Computed values

According to SCAN, Ti3Nb2Ru5 [P2/m] (-0.8% uniaxial strain along [100]) has a density of states N(E) averaged over approximately E_F ± 0.2 eV of 0.623 states/eV per atom.
At the LDA level, Ti2VIr3 [P3m1] (at 6 GPa) shows a density of states N(E) averaged over approximately E_F ± 0.2 eV of 0.863 states/eV per atom.
According to r2SCAN, HfN4Zr3 [C2/m] (+2.4% uniaxial deformation along [010]) has a density of states N(E) averaged over approximately E_F ± 0.2 eV of 0.310 states/eV per atom, an energy relative to the unstrained structure of 7.563 meV per atom and a uniaxial tensile stress (negative in compression) of 8.480 GPa.
At the PBE level, rock-salt InTe shows a density of states N(E) averaged over approximately E_F ± 0.2 eV of 0.502 states/eV per atom.
At the PBEsol level, a free-standing 2D crystal of FeSe (under an in-plane biaxial strain of +0.8%) (remark: doubtful) shows a density of states N(E) averaged over approximately E_F ± 0.2 eV of 0.668 states/eV per atom, an energy relative to the unstrained structure of 0.724 meV per atom and a mean normal membrane stress (tension positive) of 0.682 N/m.
At the r²SCAN+rVV10 level, Fe2Mn2Ni5Pt [P4mm] (-1% uniaxial deformation along [001]) shows a density of states N(E) averaged over approximately E_F ± 0.2 eV of 0.729 states/eV per atom, a spin polarisation near the Fermi level of -60.63 % and a highest spin moment of any atom of 3.662 μ_B.
According to LAK, MoN2V [P6_3/mmc] (ε_biax = +1.6% in the (0001) plane) has a density of states N(E) averaged over approximately E_F ± 0.2 eV of 0.296 states/eV per atom.
At the PBEsol level, Ca2NbO6Sn [I4/m] (at 5 GPa) shows a density of states N(E) averaged over approximately E_F ± 0.2 eV of 0.709 states/eV per atom.
At the PBE level, ReW [P3m1] (at 16 GPa) shows a density of states N(E) averaged over approximately E_F ± 0.2 eV of 0.883 states/eV per atom and an enthalpy relative to the CsCl-type phase of 143.5 meV per atom.
According to WC, AlAsLaZn2 [P4/nmm] has a density of states N(E) averaged over approximately E_F ± 0.2 eV of 0.315 states/eV per atom.
At the PBEsol level, B2 AuZn shows a density of states N(E) averaged over approximately E_F ± 0.2 eV of 0.221 states/eV per atom and a melting temperature T_m of 837.5 K. In experiments on AuZn (Pm-3m), the melting point is 751 °C, or 1024 K (β, CsCl type).
According to LDA, Au2CuInSn4 [P2/m] has a density of states N(E) averaged over approximately E_F ± 0.2 eV of 0.419 states/eV per atom.
According to PW91, B11 CuTi (at 10 GPa) has a density of states N(E) averaged over approximately E_F ± 0.2 eV of 0.564 states/eV per atom and a Fermi-surface average of v_F of 4.062 10⁵ m/s.
According to r2SCAN, C49 HfSi2 [Cmcm] has a density of states N(E) averaged over approximately E_F ± 0.2 eV of 0.200 states/eV per atom.
According to r2SCAN, bcc Cr has a density of states N(E) averaged over approximately E_F ± 0.2 eV of 0.609 states/eV per atom, a Fermi-surface average of v_F of 5.676 10⁵ m/s, a Drude plasma energy ħω_p averaged over directions of 7.236 eV and a product of resistivity and electron mean free path, averaged over directions of 6.047 10⁻¹⁶ Ω m².
At the WC level, AlLiPtSn [F-43m] shows a density of states N(E) averaged over approximately E_F ± 0.2 eV of 0.241 states/eV per atom and a Fermi-surface average of v_F of 7.329 10⁵ m/s.